Calculated properties

| Compound | Symmetry | Method | Remark | Result | lab value |
|---|---|---|---|---|---|
| Mn4LuSi2H2 | P42/mnm, No. 136 | r2SCAN | - | largest atomic moment 2.40 μB; magnetisation 0.00 T; size of the spin polarisation at Fermi level 0.0 %; lead of parallel spins over the best other order -113 meV per magnetic atom | - |
| MnCsSiO4 | R-3m, No. 166 | r2SCAN+U | the magnetic order is undecided | largest atomic moment 3.33 μB; magnetisation 0.36 T; size of the spin polarisation at Fermi level 100 %; lead of parallel spins over the best other order 0.0 meV per magnetic atom | - |
| W3BiO9 | P6/mmm, No. 191 | r2SCAN | - | largest atomic moment 0.14 μB; magnetisation 0.06 T; size of the spin polarisation at Fermi level 70 %; lead of parallel spins over the best other order 11 meV per magnetic atom | - |
| MnPb2O4 | P42/mbc, No. 135 | r2SCAN | - | largest atomic moment 2.52 μB; magnetisation 0.00 T; lead of parallel spins over the best other order -5 meV per magnetic atom | - |
| Fe2YB2 | I4/mmm, No. 139 | r2SCAN | the magnetic order is undecided | largest atomic moment 1.71 μB; magnetisation 0.58 T; size of the spin polarisation at Fermi level 4 %; lead of parallel spins over the best other order 0.0 meV per magnetic atom | - |
| MnNiF6 | C2/m, No. 12 | r2SCAN+U | - | largest atomic moment 2.57 μB; magnetisation 0.59 T; lead of parallel spins over the best other order 7 meV per magnetic atom | MnNiF6 (phase not stated): saturation moment per atom = 0.569 μB (4.2 K) |
| Eu2ZnO2Cl4 | P-4m2 | r2SCAN | the magnetic order is undecided | largest atomic moment 5.99 μB; magnetisation 0.74 T; size of the spin polarisation at Fermi level 100 %; lead of parallel spins over the best other order 0.0 meV per magnetic atom | - |
| CrMnKCl6 | Pc, No. 7 | PBE | - | largest atomic moment 4.23 μB; magnetisation 0.42 T; lead of parallel spins over the best other order 14 meV per magnetic atom | - |